{"compound": "HfV8W3", "space_group": "P3m1", "method": "r2SCAN", "volume per atom [Å³/atom]": 15}
{"compound": "TlCoNbSe3", "space_group": "P21/m", "method": "r2SCAN", "m*h,b [m_e]": 1.4, "mh* (13° from a*) [m_e]": 2.3, "effective hole mass along a direction tilted 13° from the c axis [m_e]": 3.6}
{"compound": "CaPd2Ag3", "space_group": "P6/mmm", "method": "r2SCAN", "average Bader charge of Ca [e]": 1.46, "average Bader charge of Pd [e]": -0.51, "average Bader charge of Ag [e]": -0.15}
{"compound": "MgAg6Zn8", "space_group": "R-3", "method": "r2SCAN", "number of 4d electrons per silver atom in filled states": 9.9, "mean energy of the filled silver 4d states measured from the Fermi level [eV]": -5.14, "number of 3d electrons per zinc atom in filled states": 10, "mean energy of the filled zinc 3d states measured from the Fermi level [eV]": -7.65}